Computed values

Within r²SCAN+U+rVV10, Ca2YbCu2O4Br2 [#139] is found to have an electric field gradient (EFG) Vzz at calcium nuclei of 0.94 ×10²¹ V/m², a (Vxx − Vyy)/Vzz at the Ca site of 0.02, a magnitude of the Ca quadrupole coupling constant of 0.926 MHz, a highest NQR transition frequency for Ca of 0.198 MHz, an electric field gradient (EFG) Vzz at copper nuclei of 3.24 ×10²¹ V/m² and a (Vxx − Vyy)/Vzz at the Cu site of 0.02.
Within r²SCAN+rVV10, KNaHgI4 [P21/m] is found to have an energy above the ground-state hull of 38 meV atom⁻¹, a cohesive energy of 2.24 eV/atom, a theoretical density of 4.65 g/cm3 and an E_form (SOC) of -1.005 eV/atom.
Within r2SCAN meta-GGA, ThCrB4 [Pbam] is found to have a K0 of 214 GPa.
Ag2GeO3 [#19] was studied in r²SCAN shifted to the HSE06 gap, where its static index of refraction (electronic only) equals 2.19, its ε∞ equals 4.80, its index of refraction n for 589 nm light equals 2.27, its static electronic birefringence equals 0.077, its birefringence Δn at 589 nm equals 0.033 and its direct absorption edge (α = 1 μm⁻¹) equals 1.34 eV.
Within r2SCAN meta-GGA, YScAg4 [#123] is found to have a nearest-neighbour bond length d(Sc–Ag) of 2.91 angstrom, a distance between nearest silver atoms of 2.92 angstrom and a nearest-neighbour bond length d(Y–Ag) of 3.05 angstrom.
Within r2SCAN meta-GGA, Zr2PtAl [#38] is found to have a reflectance (λ = 450 nm) of 48 %, a reflectance (λ = 550 nm) of 48 %, a reflectance (λ = 633 nm) of 58 % and a reflectance (λ = 650 nm) of 58 %.
C5H8N6O [#14] was studied in r²SCAN+rVV10, where its N 2p electron count per atom (filled states) equals 4.0 and its band center ε_2p − E_VBM of occupied N states equals -5.22 eV.
Dy2Al3Si2 [#12] was studied in r2SCAN meta-GGA, where its N_5d(EF) of Dy in states/(eV·Dy atom) equals 0.44, its N_3p(EF) of Al in states/(eV·Al atom) equals 0.16 and its N_3p(EF) of Si in states/(eV·Si atom) equals 0.15.